Relaxed structures from a DFT study of the gas-phase abstraction Cu(dmap)2 + OH → Cu(CH3N(CH2)CH2CH(CH3)O)(dmap) + H2O; dmap: 1-dimethylamino-2-propoxide

They can include metastable forms and fragments. Learned potentials proposed many of the starting structures.

The products' complex (10 C, 1 Cu, 25 H, 2 N and 3 O atoms, singlet), relaxed in ωB97X-D3(BJ):
41
pbc="F F F"
Cu -0.454 -0.089 -0.001
C -0.166 -1.634 3.778
H 0.88 -1.945 3.624
H -0.8 -2.534 3.761
H -0.251 -1.168 4.773
C -0.6 -0.675 2.672
H -1.649 -0.373 2.879
O -0.527 -1.305 1.418
C 0.272 0.585 2.668
H 1.323 0.265 2.589
H 0.159 1.171 3.601
N -0.032 1.4 1.483
C 1.08 2.258 1.081
H 1.3 3.029 1.845
H 0.823 2.741 0.128
H 1.98 1.645 0.927
C -1.258 2.185 1.63
H -1.148 2.969 2.405
H -2.094 1.53 1.912
H -1.495 2.655 0.665
C -0.562 2.098 -3.55
H -1.663 2.059 -3.58
H -0.268 3.081 -3.152
H -0.173 2.007 -4.578
C -0.026 0.989 -2.644
H 1.087 1.049 -2.653
O -0.518 1.145 -1.365
C -0.41 -0.382 -3.261
H 0.095 -0.524 -4.229
H -1.499 -0.399 -3.426
N -0.068 -1.476 -2.381
C 1.342 -1.83 -2.289
H 1.931 -0.998 -1.86
H 1.729 -2.058 -3.293
H 1.463 -2.697 -1.627
C -0.83 -1.618 -1.267
H 1.316 -3.823 1.375
H -1.9 -1.434 -1.414
H -0.564 -2.452 -0.614
O 1.439 -3.039 0.83
H 0.735 -2.409 1.14

The reactants' complex (10 C, 1 Cu, 25 H, 2 N and 3 O atoms, singlet), relaxed in ωB97X-D3(BJ):
41
pbc="F F F"
Cu 0.744 -0.716 -0.177
C -0.261 -0.544 -4.081
H 0.032 0.141 -4.893
H -1.326 -0.387 -3.845
H -0.14 -1.578 -4.436
C 0.589 -0.328 -2.834
H 1.653 -0.483 -3.116
O 0.201 -1.231 -1.835
C 0.429 1.077 -2.266
H -0.644 1.273 -2.125
H 0.855 1.871 -2.907
N 1.057 1.103 -0.923
C 2.53 1.169 -0.995
H 2.928 1.087 0.025
H 2.917 0.336 -1.595
H 2.85 2.123 -1.45
C 0.559 2.218 -0.109
H -0.534 2.165 -0.056
H 0.973 2.121 0.902
H 0.857 3.181 -0.559
C 1.049 -0.202 3.826
H 1.076 0.899 3.887
H 2.077 -0.578 3.923
H 0.454 -0.585 4.671
C 0.455 -0.648 2.492
H 0.455 -1.754 2.462
O 1.264 -0.148 1.458
C -0.982 -0.131 2.33
H -0.95 0.967 2.413
H -1.629 -0.508 3.15
N -1.536 -0.468 1.016
C -1.995 -1.855 0.953
H -2.873 -2.021 1.613
H -2.276 -2.096 -0.083
H -1.183 -2.532 1.24
C -2.625 0.417 0.632
H -3.518 0.295 1.28
H -2.311 1.469 0.695
H -2.925 0.203 -0.406
O 0.954 -2.438 0.279
H 0.749 -2.882 -0.557
